Computed values

| Compound | Symmetry | Functional | Remark | Result | experiment |
|---|---|---|---|---|---|
| CaOF | C2/m | DFT (PBEsol) | - | Voigt–Reuss–Hill shear modulus 43.94 GPa; E_Hill 114.1 GPa; Poisson's ratio (Voigt–Reuss–Hill average) 0.299; isotropic aggregate V_P 6.876 km s⁻¹; speed of sound (shear waves, polycrystal) 3.684 km s⁻¹ | - |
| CO2 (carbon dioxide) | P4_2/mnm | rVV10 | - | Voigt–Reuss–Hill shear modulus 4.58 GPa; E_Hill 11.92 GPa; single-crystal elastic constant C11 11.36 GPa; single-crystal elastic constant C12 8.70 GPa; single-crystal elastic constant C13 8.88 GPa | CO2 (solid, Pa-3): Young's modulus = 13.12 GPa (80 K) |
| Zr5Al2C2N | R-3m | PET-OMat-S (machine-learned potential) | - | Voigt–Reuss–Hill shear modulus 92.16 GPa; E_Hill 225.0 GPa; single-crystal elastic constant C11 262.8 GPa; single-crystal elastic constant C12 80.30 GPa; single-crystal elastic constant C13 70.87 GPa; single-crystal elastic constant C33 239.9 GPa | - |
| CsCl-type LaIn | Pm-3m | MACE-MPA-0 (machine-learned potential) | - | Voigt–Reuss–Hill shear modulus 14.33 GPa; E_Hill 39.07 GPa; single-crystal elastic constant C11 53.40 GPa; single-crystal elastic constant C12 44.52 GPa; single-crystal elastic constant C44 29.70 GPa; Poisson's ratio (Voigt–Reuss–Hill average) 0.363 | - |
| Pt2TeSe6 | P-31m | DFT (PBEsol) | doubtful: differences from other cells or methods may come from unequal k-meshes, smearings or other settings | Voigt–Reuss–Hill shear modulus 26.69 GPa; E_Hill 69.45 GPa; single-crystal elastic constant C11 129.6 GPa; single-crystal elastic constant C12 51.66 GPa; single-crystal elastic constant C13 47.77 GPa; single-crystal elastic constant C33 49.55 GPa | - |
| ordered Mg0.25Cd0.5Zn0.25Se | P-42m | PET-MAD-S 1.6 (machine-learned potential) | - | Voigt–Reuss–Hill shear modulus 19.20 GPa; E_Hill 51.19 GPa; single-crystal elastic constant C11 66.96 GPa; single-crystal elastic constant C12 42.45 GPa; single-crystal elastic constant C13 43.72 GPa; single-crystal elastic constant C33 65.60 GPa | - |
| Cd5Zn2Se2Te5 | R3m | SevenNet-0 (machine-learned potential) | - | Voigt–Reuss–Hill shear modulus 10.62 GPa; E_Hill 29.11 GPa; single-crystal elastic constant C11 51.39 GPa; single-crystal elastic constant C12 29.59 GPa; single-crystal elastic constant C13 28.01 GPa; single-crystal elastic constant C33 62.78 GPa | - |
| Li4RhO4 | I4/m | DFT (r2SCAN) | - | Voigt–Reuss–Hill shear modulus 28.65 GPa; E_Hill 75.54 GPa; single-crystal elastic constant C11 90.93 GPa; single-crystal elastic constant C12 47.72 GPa; single-crystal elastic constant C13 62.82 GPa; single-crystal elastic constant C33 102.9 GPa | - |